[PET-MAD-S 1.6 (machine-learned potential)] Li3TeF [Pm-3m, No. 221]: Voigt–Reuss–Hill shear modulus = 32.66 GPa, VRH Young's modulus = 77.27 GPa, c11 = 81.94 GPa, c12 = 19.98 GPa, c44 = 33.82 GPa, Poisson's ratio (Voigt–Reuss–Hill average) = 0.183
[DFT (PBEsol)] Cd2MgS2Se [Cm, No. 8]: Voigt–Reuss–Hill shear modulus = 16.76 GPa, VRH Young's modulus = 45.79 GPa, Poisson's ratio (Voigt–Reuss–Hill average) = 0.366, vL (polycrystal) = 4.285 km/s, transverse acoustic velocity vT in polycrystalline form = 1.970 km/s, ΘD (elastic) = 225.6 K
[SevenNet-0 (machine-learned potential)] CdZn2STe2 [P3m1]: Voigt–Reuss–Hill shear modulus = 14.45 GPa, VRH Young's modulus = 39.10 GPa, c11 = 66.66 GPa, c12 = 33.90 GPa, c13 = 30.83 GPa, c33 = 75.10 GPa
[PET-OMat-S (machine-learned potential)] Mn4HfP2 [P42/mnm, No. 136]: Voigt–Reuss–Hill shear modulus = 104.2 GPa, VRH Young's modulus = 264.4 GPa, c11 = 280.1 GPa, c12 = 149.4 GPa, c13 = 127.1 GPa, c33 = 349.1 GPa
[PET-OMat-S (machine-learned potential)] Pd2Ti2ZrHf [I4/mmm, No. 139]: Voigt–Reuss–Hill shear modulus = 48.13 GPa, VRH Young's modulus = 128.4 GPa, highest phonon frequency at q = 0 for the cell used in the calculation = 261.0 1/cm, ZrTiPd–HfTiPd mixing energy (P4/mmm endmembers as reference) = 1.123 meV per atom, Poisson's ratio (Voigt–Reuss–Hill average) = 0.334, vL (polycrystal) = 4.661 km/s
[DFT (PBEsol)] Na2CdCl4 [Cmmm]: Voigt–Reuss–Hill shear modulus = 10.76 GPa, VRH Young's modulus = 26.98 GPa, Poisson's ratio (Voigt–Reuss–Hill average) = 0.254, vL (polycrystal) = 3.370 km/s, transverse acoustic velocity vT in polycrystalline form = 1.936 km/s, ΘD (elastic) = 219.5 K
[DFT (PBEsol)] ZnSnPBi [Cc, No. 9]: Voigt–Reuss–Hill shear modulus = 26.05 GPa, VRH Young's modulus = 67.03 GPa, highest phonon frequency at q = 0 for the cell used in the calculation = 337.0 1/cm, Poisson's ratio (Voigt–Reuss–Hill average) = 0.287, vL (polycrystal) = 3.686 km/s, transverse acoustic velocity vT in polycrystalline form = 2.015 km/s
[GFN1-xTB (tight binding)] In5As3PSb [P1]: Voigt–Reuss–Hill shear modulus = 14.00 GPa, VRH Young's modulus = 38.59 GPa, highest phonon frequency at q = 0 for the cell used in the calculation = 326.4 1/cm, In5As4Sb–In5P4Sb mixing energy (I-4 endmembers as reference) = -10.00 meV per atom, Poisson's ratio (Voigt–Reuss–Hill average) = 0.379, HV (empirical estimate) = 2.113 GPa
[EAM (force field)] L12 NiFe3 [Pm-3m, No. 221]: Voigt–Reuss–Hill shear modulus = 83.72 GPa, VRH Young's modulus = 221.3 GPa, enthalpy of mixing ΔH_mix with respect to pure Fm-3m nickel and Fm-3m iron = -67.81 meV per atom, Poisson's ratio (Voigt–Reuss–Hill average) = 0.322, vL (polycrystal) = 5.986 km/s, transverse acoustic velocity vT in polycrystalline form = 3.067 km/s
[DFT (PBEsol)] FrRbK2Br3Cl [Pm]: Voigt–Reuss–Hill shear modulus = 7.12 GPa, VRH Young's modulus = 18.36 GPa, highest phonon frequency at q = 0 for the cell used in the calculation = 130.0 1/cm, FrRbK2Cl4–FrRbK2Br4 mixing energy (P2/m endmembers as reference) = 1.560 meV per atom, Poisson's ratio (Voigt–Reuss–Hill average) = 0.289, vL (polycrystal) = 2.596 km/s
[MACE-MPA-0 (machine-learned potential)] NaLi4NBr2 [R-3m]: Voigt–Reuss–Hill shear modulus = 24.56 GPa, VRH Young's modulus = 60.04 GPa, c11 = 73.01 GPa, c12 = 27.52 GPa, c13 = 13.15 GPa, c33 = 71.84 GPa
[HSE06 hybrid DFT] CuScSeS [Cm, No. 8]: Voigt–Reuss–Hill shear modulus = 33.81 GPa, VRH Young's modulus = 88.32 GPa, ScCuSe2–ScCuS2 mixing energy (P3m1 endmembers as reference) = 6.073 meV per atom, Poisson's ratio (Voigt–Reuss–Hill average) = 0.306, vL (polycrystal) = 5.114 km/s, transverse acoustic velocity vT in polycrystalline form = 2.704 km/s
[PET-OMat-S (machine-learned potential)] GaHf2C [P63/mmc, No. 194]: Voigt–Reuss–Hill shear modulus = 86.78 GPa, VRH Young's modulus = 213.9 GPa, c11 = 261.8 GPa, c12 = 71.36 GPa, c13 = 84.38 GPa, c33 = 200.4 GPa
[DFT (PBEsol)] Ti2ScYO7 [C2, No. 5]: Voigt–Reuss–Hill shear modulus = 41.37 GPa, VRH Young's modulus = 112.3 GPa, Poisson's ratio (Voigt–Reuss–Hill average) = 0.357
[MACE-MPA-0 (machine-learned potential)] VAu5 [P2/m]: Voigt–Reuss–Hill shear modulus = 27.79 GPa, VRH Young's modulus = 77.76 GPa, Poisson's ratio (Voigt–Reuss–Hill average) = 0.399, vL (polycrystal) = 3.188 km/s, transverse acoustic velocity vT in polycrystalline form = 1.308 km/s, ΘD (elastic) = 169.3 K
[PET-MAD-S 1.6 (machine-learned potential)] BeCdZnTe3 [P3m1]: Voigt–Reuss–Hill shear modulus = 21.68 GPa, VRH Young's modulus = 56.07 GPa, c11 = 74.04 GPa, c12 = 28.59 GPa, c13 = 27.06 GPa, c33 = 95.59 GPa
[PET-MAD-S 1.6+D3(BJ) (machine-learned potential)] MgZnTi2O6 [R3]: Voigt–Reuss–Hill shear modulus = 80.99 GPa, VRH Young's modulus = 211.1 GPa, ZnTiO3–MgTiO3 mixing energy (R-3 endmembers as reference) = -1.957 meV per atom, Poisson's ratio (Voigt–Reuss–Hill average) = 0.303, vL (polycrystal) = 7.887 km/s, transverse acoustic velocity vT in polycrystalline form = 4.193 km/s
[DFT (PBEsol)] TlGeVCl6 [P312]: Voigt–Reuss–Hill shear modulus = 7.62 GPa, VRH Young's modulus = 20.34 GPa, c11 = 41.07 GPa, c12 = 24.92 GPa
[SevenNet-l3i5 (machine-learned potential)] Al2MoNb [P4mm, No. 99]: Voigt–Reuss–Hill shear modulus = 53.65 GPa, VRH Young's modulus = 144.8 GPa, MoAl–NbAl mixing energy (P4/nmm endmembers as reference) = -45.46 meV per atom, Poisson's ratio (Voigt–Reuss–Hill average) = 0.350, vL (polycrystal) = 6.089 km/s, transverse acoustic velocity vT in polycrystalline form = 2.925 km/s
[PET-OMat-S (machine-learned potential)] Ti8AgPdZn2 [I4/mmm]: Voigt–Reuss–Hill shear modulus = 45.33 GPa, VRH Young's modulus = 119.5 GPa, highest phonon frequency at q = 0 for the cell used in the calculation = 282.4 1/cm, Ti4AgZn–Ti4PdZn mixing energy (P4/mmm endmembers as reference) = 8.898 meV per atom, Poisson's ratio (Voigt–Reuss–Hill average) = 0.318, vL (polycrystal) = 5.280 km/s
[PET-MAD-S 1.6 (machine-learned potential)] Cd4Sn2Se3S5 [Pm]: Voigt–Reuss–Hill shear modulus = 13.00 GPa, VRH Young's modulus = 33.92 GPa, highest phonon frequency at q = 0 for the cell used in the calculation = 336.6 1/cm, Cd2SnSe4–Cd2SnS4 mixing energy (I-42m endmembers as reference) = 1.822 meV per atom, Poisson's ratio (Voigt–Reuss–Hill average) = 0.305, vL (polycrystal) = 3.168 km/s
[MACE-MPA-0 (machine-learned potential)] Ni6AuZn5 [P2/m]: Voigt–Reuss–Hill shear modulus = 50.70 GPa, VRH Young's modulus = 136.5 GPa, Poisson's ratio (Voigt–Reuss–Hill average) = 0.346, vL (polycrystal) = 4.719 km/s, transverse acoustic velocity vT in polycrystalline form = 2.288 km/s, ΘD (elastic) = 329.7 K
[PET-OMat-S (machine-learned potential)] Ni9Co3Fe4 [P-4m2, No. 115]: Voigt–Reuss–Hill shear modulus = 91.98 GPa, VRH Young's modulus = 233.2 GPa, c11 = 235.8 GPa, c12 = 127.2 GPa, c13 = 135.1 GPa, c33 = 237.2 GPa
[r2SCAN meta-GGA] Cs6AgAuO2 [P-6m2]: Voigt–Reuss–Hill shear modulus = 3.76 GPa, VRH Young's modulus = 9.95 GPa, Cs3AuO–Cs3AgO mixing energy (P63/mmc endmembers as reference) = 1.435 meV per atom, Poisson's ratio (Voigt–Reuss–Hill average) = 0.323